orthorhombic barium strontium copper antimonide (BaSrCu₂Sb₂) (Imm2); r²SCAN; cell volume per atom 27.7 Å³ per atom